Computed values

cubic Y2O3 (Ia-3), Sb-on-Y substitution (SbY), charge +1, spin 1/2, on the Y site with 6 O at a mean 2.28 Å, about C3 symmetry, nucleus: Y with 6 O at 2.24 to 2.33 Å, 4.01 Å from the atom with the most spin, mean of 3 alike / PBEsol on HSE06 geometries (remark: this charge is never the stable one; the isotropic part lacks core polarization) / A_iso(⁸⁹Y) -2.73 MHz / anisotropic ⁸⁹Y hyperfine parameter b (A∥ = a + 2b) -0.33 MHz